Simulation summary

compound & space group & case & method & remark & result \\
\hline
Cd6S5Se & C222 & P substituting for S (site 2 of 3), 1 in 10 & r2SCAN+D3(BJ) & doubtful & M_tot per cell 0.407 Bohr magnetons; largest local magnetic moment (spin contribution) 0.159 Bohr magnetons \\
Ba2F2BrI & P4mm, tetragonal & neutral F vacancy (V_F), calculated in a cell of 24 atoms & DD-r2SCANH & - & calculated largest Eg near the Fermi energy 3.717 eV; calculated energy of the lowest unoccupied state relative to the highest occupied state 2.501 eV; M_tot per cell 1 Bohr magnetons; largest local magnetic moment (spin contribution) 0.039 Bohr magnetons \\
ilmenite-type ZnSnO3 & R-3 & (0001) surface, 18.7 Å film & DFT (PBEsol) & - & surface energy σ 0.46 J/m² \\
Co4CuSe8 & F-43m, cubic & - & DFT (PBEsol) & - & K0 69 GPa \\
ordered Al0.5Ga0.5Te0.25Se0.25S0.5 & Cm, monoclinic & - & r2SCAN+rVV10 & doubtful: it includes the strain energy of another functional's geometry & ΔHf -0.73 eV atom⁻¹ \\
TiAl2 & I4_1/amd, tetragonal & neutral Al vacancy (V_Al) (next to 6 Al and 6 Ti), calculated in a cell of 24 atoms & DFT (PBEsol) & - & DOS within ~0.4 eV of EF 0.528 states/eV per atom \\
MnZn2N3(1 0 0) & Cmc2_1, orthorhombic & 14.1 Å thick & WC & not the ground state; doubtful: it includes the strain energy of another functional's geometry & surface energy σ 1.28 J/m² \\
Ga2NAs & Pmc21 & - & DFT (PBEsol) & - & DOS within ~0.4 eV of EF 0.060 states/eV per atom \\
NiPt3O8 & P-3m1 & - & HSE06 hybrid DFT & - & harmonic average of the effective mass of holes over crystal directions 1.961 mₑ \\
SrScSn(1 0 0) & P4/nmm, tetragonal & 7.2 Å thick & WC & - & DOS within ~0.2 eV of EF 1.484 states/eV per atom \\
TiNb2C2 & C2/c, monoclinic & - & HSE06 hybrid DFT & - & DOS within ~0.4 eV of EF 0.397 states/eV per atom \\
Na2CrO4 (sodium chromate) & I-42m, tetragonal & neutral Cr vacancy (V_Cr), 28 atoms per supercell, pure elements as reference & DFT-LDA & doubtful: it includes the strain energy of another functional's geometry & defect formation energy 14.78 eV \\